Computed values

Task: estimate the r2SCAN result for Al replacing Zr next to N replacing O in ordered Hf0.5Zr0.5O2 [Pc] (atomically ordered alloy, global-minimum geometry for each charge state q) (remark: not checked against measurements).
Answer: (3+/1+) charge transition level above the VBM 1.19 eV, dε(+3/+1)/dP, referenced to the VBM -1 meV/GPa and pressure derivative of the (+3/+1) level depth below the conduction-band minimum 14 meV/GPa

Task: estimate the PBEsol + dilute-defect thermodynamics result for a Si antisite on the Ru site in Ru2Si [Pnma] (Ru 4c site with nearest-neighbor Si at 2.44 Å) (remark: not checked against measurements).
Answer: low-temperature effective formation energy at exact stoichiometry 1.28 eV

Task: estimate the ωB97X-D3(BJ) result for gaseous LaCl3(SMe2) (name: trichloro(dimethyl sulfide)lanthanum).
Answer: distance between the central La atom and a coordinating Cl atom 2.619 Å, distance between the lanthanum and sulfur atoms 2.898 Å, smallest Cl–La–Cl valence angle 118 deg, largest ∠Cl–La–Cl 124 deg, minimum Cl-La-S angle 88 deg and maximum Cl-La-S angle 90 deg

Task: estimate the r²SCAN+rVV10 result for the reaction Si-O + HBr → Si-Br + H-O of one molecule with one Si-O bond in amorphous SiO2 (at one 1.6 Å bond picked as typical, with the attacked Si bonded to 4 O, and the leaving O to 2 Si at an angle of 165° to the bond, with the molecule beside it, before it reacts) (remark: a learned potential made the glass).
Answer: distance of the departing oxygen atom from the attacked silicon atom 1.60 Å, Si–Br_mol distance at the attacked Si 4.34 Å, separation between the incoming molecule's Br and the transferred H 1.44 Å and distance between the leaving O and the transferred H 3.09 Å

Task: estimate the HSE06 result for tetragonal (P42/nmc) Hf0.75Zr0.25O2:La with La at a cation-site fraction of 6.25% and compensating V_O at an O-site fraction of 1.56% (fully relaxed Hf23Zr7La2O63 supercell, one special quasi-random structure) (remark: not checked against measurements; the tetragonal cell is distorted, and is tetragonal only on average; the cell is held, and may deform if free).
Answer: average high-frequency dielectric constant ε_∞ 4.47

Task: estimate the rev-vdW-DF2 result for an adlayer of dmbd on Ru(10-11) (1.59 nm² cell, dmbd: 2,3-dimethylbutadiene).
Answer: electron work function at a surface coverage of 0.6 nm⁻² 4.58 eV, mean Bader charge per adsorbate at 0.6 per nm² -0.40 e, electron work function at a surface coverage of 1.3 nm⁻² 3.98 eV, mean Bader charge per adsorbate at 1.3 per nm² -0.54 e, electron work function at a surface coverage of 1.9 nm⁻² 3.81 eV and mean Bader charge per adsorbate at 1.9 per nm² -0.50 e

Q: What does ωB97M(2) with measured sublimation enthalpies give for the reaction IrCp(CO)2(g) + 12 H2O(g) → Ir(s) + 7 CO2(g) + 29/2 H2(g) (remark: the same calculation in ωB97M-V missed its lab check)?
A: The reaction enthalpy ΔH at T = 298 K is 3.85 eV.

Q: What does r2SCAN give for C trapped at a vacancy of Al in CoAl [Pm-3m] (C next to 4 Co and 1 Al, including the vacancy's formation, C taken from diamond, removed Al referred to the pure element) (remark: not checked against measurements; run without spin, though r2SCAN would give the crystal moments)?
A: The E_sol (no ZPE) is 4.70 eV.